First-principles data

DD-PBE0 on HSE06 geometries run on InP, Si_P, net charge 0, electron spin 1/2, roughly Cs local symmetry (remark: sensitive to the k-mesh) finished: net spin on all the In atoms = 0.13 electrons, net spin on all the P atoms = 0.65 electrons, net spin on all the Si atoms = 0.22 electrons